Calculated properties

the gas-phase reaction InMe2Et → InMeEt + Me was studied in ωB97M(2)//PBE0-D3(BJ) (remark: not checked against measurements), where its bond dissociation enthalpy at 298 K equals 268.7 kJ/mol.